Calculated properties

Formula; Space group; Functional; Result
rhombohedral Rb4Sm3PuS8; R-3m; r²SCAN+rVV10; conduction-band effective mass parallel to the ab plane 6.2 m₀
monoclinic LaMg11Al; C2/m; r²SCAN; "La 5d partial density of states at the Fermi level per eV per La atom 1.08; La 4f partial density of states at the Fermi level per eV per La atom 0.096; Al 3p partial density of states at the Fermi level per eV per Al atom 0.42"
rhombohedral CsEu(SeO4)2; R-3; r²SCAN; "E_VBM − E_VBM(opposite spin) 0.23 eV; opposite-spin CBM relative to the overall CBM 3.84 eV"
triclinic Fe4Ni3; P-1; r²SCAN; "per-atom electron population of the occupied Fe(3d) states 6.7; E_F-referenced center of mass of the occupied Fe 3d partial DOS -2.92 eV; per-atom electron population of the occupied Ni(3d) states 8.8; E_F-referenced center of mass of the occupied Ni 3d partial DOS -2.34 eV"
ZrTi2Ir2In3; Amm2; r²SCAN; "per-atom electron population of the occupied In(5s) states 1.1; E_F-referenced center of mass of the occupied In 5s partial DOS -6.38 eV; per-atom electron population of the occupied In(5p) states 2.3; E_F-referenced center of mass of the occupied In 5p partial DOS -3.40 eV"
monoclinic Ag3Zn2Ga2; C2/m; r²SCAN; elastic stiffness C46 3.5 GPa
Pd4Cu2Ag; R-3m; r²SCAN; "per-atom electron population of the occupied Pd(4d) states 9.4; E_F-referenced center of mass of the occupied Pd 4d partial DOS -2.46 eV; per-atom electron population of the occupied Cu(3d) states 9.8; E_F-referenced center of mass of the occupied Cu 3d partial DOS -2.03 eV; per-atom electron population of the occupied Ag(4d) states 9.9; E_F-referenced center of mass of the occupied Ag 4d partial DOS -4.57 eV"
orthorhombic Ca2Ni3Ge2; Pmma; r²SCAN; "elastic stiffness C44 32.4 GPa; elastic stiffness C55 61.7 GPa; elastic stiffness C66 54.3 GPa"
Y5SnS4; I4/m; r²SCAN; "dip position in the reflection spectrum 690 nm; reflectance at the dip 23 %"
orthorhombic C9H19AlN2; Pmmn; r²SCAN+rVV10; "absolute value of the nuclear quadrupole coupling constant of aluminum 16.1 MHz; highest-frequency Al NQR line 4.56 MHz"
triclinic Ca13Rh2; P-1; r²SCAN; "average Bader volume of Ca 31.8 Å³; average Bader volume of Rh 72.8 Å³"
triclinic Tl2U3O8(IO3)4; P-1; r²SCAN; "⟨q_Bader⟩(Tl) 0.88 e; ⟨q_Bader⟩(U) 3.06 e; ⟨q_Bader⟩(I) 2.72 e; ⟨q_Bader⟩(O) -1.09 e"
tetragonal Ba4InP4; P42/nmc; r²SCAN+rVV10; "reflectivity at 450 nm 27 %; reflectivity at 550 nm 25 %; reflectivity at 633 nm 24 %; reflectivity at 650 nm 24 %"
monoclinic Hf3Zn2Ga4; C2/m; r²SCAN; "plasma energy 3.12 eV; rms Fermi velocity ⟨v_F²⟩^(1/2) 5.50 ×10⁵ m/s; ρλ 29.8 ×10⁻¹⁶ Ω m²; min. plasma freq. 2.49 eV; largest intraband plasma frequency 4.06 eV; ρ × λ (best axis) 19.8 ×10⁻¹⁶ Ω m²"
rhombohedral NaAg2YCl6; R3; r²SCAN+rVV10; V/N 24.7 A^3/atom
tetragonal Ba2Sr2In2N; I41/amd; r²SCAN; Fermi-level density of states 0.63 per eV per atom